Computed values

Formula; Space group; Case; Theory; Remark; Result
AlP; F-43m; (110) surface, 19.4 Å slab, relaxed in the 1×1 cell, cut between atomic planes 1.94 Å apart, with Al and P outermost on both sides; r²SCAN; may be a surface state; depth of the highest filled level below the vacuum level 5.95 eV
HfO2; P21/c; cleavage through a sheet of interstitial H in the (-111) plane, baddeleyite structure, axes a < b < c, β = 100°, 4.57 H per nm² or 2 per primitive cell of the plane, neutral cell, cut between atomic planes 0.67 Å apart, with O outermost on both sides, with H on the relaxed surface after cleaving; r²SCAN; may be a surface state; depth of the highest filled level below the vacuum level (of the face with H) 6.45 eV
AlN; P63mc; cleavage through a sheet of Si on N sites in the (10-10) plane, wurtzite structure, 1.62 Si per nm² or 1 per 4 primitive cells of the plane, neutral cell, cut between atomic planes 1.79 Å apart, with Al and N outermost on both sides, with Si on the relaxed surface after cleaving; r²SCAN; "may depend on the slab's thickness; may be a surface state"; depth of the highest filled level below the vacuum level (of the face with Si) 5.12 eV